First-principles data

We ran DFT-r2SCAN on the Pd_V defect in zircon-type VLuO4 (1 in 6) and found that its substitution energy is 11.21 eV. When the P_Bi defect (4-fold site) in Bi3IrO7 (Cmcm) (1 in 12) is calculated with PET-MAD-S 1.6 (machine-learned potential) (remark: doubtful: the cell's symmetry or starting geometry may have kept it from a lower structure), the substitution energy is -0.45 eV.